Computed values

the reaction SiClOCH3* → SiOCH3* + Cl* on Si-terminated ZrSi2(021) (axes c < a < b) was studied in rev-vdW-DF2, where its Si-Cl distance in the transition state (breaking bond) equals 2.73 Å, its magnitude of the transition state's imaginary frequency (rigid slab) equals 126 cm-1, its net Bader charge on the adsorbate in the transition state equals -0.65 e and its zero-point correction to the forward barrier equals -0.01 eV.
the reaction SiH3Cl* → SiH3* + Cl* on Si-terminated IrSi(011) (axes b < a < c) precovered with 7.6 Si per nm² (A = 1.57 nm²) was studied in rev-vdW-DF2, where its Si-Cl distance in the transition state (breaking bond) equals 2.29 Å, its magnitude of the transition state's imaginary frequency (rigid slab) equals 215 cm-1, its net Bader charge on the adsorbate in the transition state equals -0.20 e and its zero-point correction to the forward barrier equals -0.03 eV.
Within rev-vdW-DF2, Si2Cl6(ad) → SiCl2SiCl3(ad) + Cl(ad) on Ni/Si-terminated NiSi(111) precovered with CH2CHCH2 at 1.7 × 10¹⁴ cm⁻² (A = 1.16 nm²) is found to have a Si-Cl distance in the transition state (breaking bond) of 2.23 Å, a magnitude of the transition state's imaginary frequency (rigid slab) of 128 cm-1, a net Bader charge on the adsorbate in the transition state of -0.31 e and a zero-point correction to the forward barrier of -0.03 eV.
the reaction SiHCl3* → SiHCl2* + Cl* on Si-terminated MnP-type RhSi(011) (axes b < a < c) precovered with 3.8 PF3 per nm² (A = 1.58 nm²) was studied in rev-vdW-DF2, where its Si-Cl distance in the transition state (breaking bond) equals 2.33 Å, its magnitude of the transition state's imaginary frequency (rigid slab) equals 174 cm-1, its net Bader charge on the adsorbate in the transition state equals -0.21 e and its zero-point correction to the forward barrier equals -0.02 eV.
Within rev-vdW-DF2, SiH3Cl* dissociating to SiH3* + Cl* on Co/Si-terminated CoSi(100) at 2.6 acac/nm² (1.56 nm² cell, acac: acetylacetonate) (remark: the barrier may be too high, as the path starts above the reactants' lowest state) is found to have a Si-Cl distance in the transition state (breaking bond) of 2.94 Å, a magnitude of the transition state's imaginary frequency (rigid slab) of 57 cm-1, a net Bader charge on the adsorbate in the transition state of -0.37 e and a zero-point correction to the forward barrier of 0.01 eV.